First-principles data

Within r²SCAN, the vacancy-silicon pair (Vac_N–Si_Al) in aluminium nitride (AlN) (minimum-energy configuration at every charge state) (remark: not checked against measurements) is found to have a relaxation volume at charge +1, Fermi level at the top of the valence band of -2.2 Å³, a charge-state +1 relaxation volume, Fermi level pinned to the conduction band edge of 4.5 Å³, a strain derivative of the defect formation energy, dE_f/dε, for biaxial tension in the (001) plane, q = +1, EF at the VBM of 117 meV/%, a strain sensitivity of the defect formation energy under [100] uniaxial tensile stress, signed minimum over orientations (q = +1, Fermi level at VBM) of 13 meV/% and a maximum strain derivative of the defect formation energy over orientations, uniaxial tension along [100], charge state +1, Fermi level at the VBM of 98 meV/%.
Within r²SCAN, a mercury substitutional on gallium (Hg_Ga) in monoclinic gallia (minimum-energy configuration at every charge state) (remark: not checked against measurements) is found to have a relaxation volume at charge +1, Fermi level at the top of the valence band of 9.6 Å³ and a charge-state +1 relaxation volume, Fermi level pinned to the conduction band edge of 16.8 Å³.
Within DD-r²SCAN, C on Si's site next to a vacancy of Si in diamond cubic Si (Fd-3m) (in its lowest form at each charge) is found to have a relaxation volume at charge +1, Fermi level at the top of the valence band of -23.5 Å³, a charge-state +1 relaxation volume, Fermi level pinned to the conduction band edge of -26.2 Å³, a strain derivative of the defect formation energy, dE_f/dε, for biaxial tension in the (001) plane, q = +1, EF at the VBM of 184 meV/%, a strain sensitivity of the defect formation energy under [110] uniaxial tensile stress, signed minimum over orientations (q = +1, Fermi level at VBM) of 10 meV/% and a maximum strain derivative of the defect formation energy over orientations, uniaxial tension along [110], charge state +1, Fermi level at the VBM of 162 meV/%.
An oxygen interstitial (Oᵢ) in α-aluminium oxide (R-3c, No. 167) (minimum-energy configuration at every charge state) was studied in HSE06 (remark: not checked against measurements), where its relaxation volume at charge +1, Fermi level at the top of the valence band equals 10.0 Å³ and its charge-state +1 relaxation volume, Fermi level pinned to the conduction band edge equals 18.2 Å³.
N on C's site next to interstitial H in 3C-SiC (F-43m) (in its lowest form at each charge) was studied in DD-r²SCAN (remark: not checked against measurements), where its V_rel (q = 0) equals -0.5 Å³, its minimum dE_f/dε over defect orientations for biaxial tensile strain in the (001) plane, charge state 0 equals 7 meV/%, its upper bound over defect orientations of the formation energy change per unit tensile biaxial strain in the (001) plane, defect charge 0 equals 17 meV/%, its strain derivative of the defect formation energy for uniaxial stress along [110] (tensile strain positive), charge state 0, minimum over defect orientations equals -5 meV/% and its strain sensitivity of the defect formation energy under [110] uniaxial tensile stress, signed maximum over orientations (q = 0) equals 24 meV/%.
An iron interstitial defect (Feᵢ) in low quartz (silicon dioxide) (minimum-energy geometry along the jump path) was studied in HSE06 (remark: not checked against measurements), where its relaxation volume at charge +1, Fermi level at the top of the valence band equals 12.4 Å³ and its charge-state +1 relaxation volume, Fermi level pinned to the conduction band edge equals 29.3 Å³.
A rhenium substitutional on aluminum (Re_Al) in θ-copper dialuminide was studied in RPBE (remark: not checked against measurements), where its relaxation volume ΔV_rel equals -5.9 Å³, its rate of change of formation energy with (001) in-plane biaxial tensile strain equals -12 meV/% and its dE_f/dε (uniaxial stress ∥ [100], tensile ε > 0) equals -4 meV/%.
A zirconium interstitial defect (Zrᵢ) in c-boron nitride (minimum-energy geometry along the jump path) was studied in r²SCAN (remark: not checked against measurements), where its relaxation volume at charge +2, Fermi level at the top of the valence band equals 27.5 Å³ and its charge-state +2 relaxation volume, Fermi level pinned to the conduction band edge equals 28.6 Å³.
A sulfur interstitial defect (Sᵢ) in carbon (C) (Fd-3m, No. 227) (minimum-energy geometry along the jump path) was studied in PBEsol (remark: the same calculation in r2SCAN missed its lab check), where its V_rel (q = 0) equals 16.9 Å³.
Within r²SCAN, a silicon vacancy defect (Vac_Si) in rhodium silicide (Rh₂Si) (Pnma, No. 62) is found to have a relaxation volume in a 96-site supercell of -6.0 Å³.
A substitutional palladium impurity (Pd_Rh) in metallic rhodium (Rh) was studied in PBEsol (remark: this method missed its lab check), where its relaxation volume ΔV_rel equals 1.0 Å³, its rate of change of formation energy with (111) in-plane biaxial tensile strain equals -27 meV/% and its dE_f/dε (uniaxial stress ∥ [100], tensile ε > 0) equals -7 meV/%.
Sb on Sc's site in L12 Al3Sc (Pm-3m) was studied in PBEsol (remark: not checked against measurements), where its relaxation volume ΔV_rel equals 11.2 Å³, its rate of change of formation energy with (001) in-plane biaxial tensile strain equals -100 meV/% and its dE_f/dε (uniaxial stress ∥ [100], tensile ε > 0) equals -41 meV/%.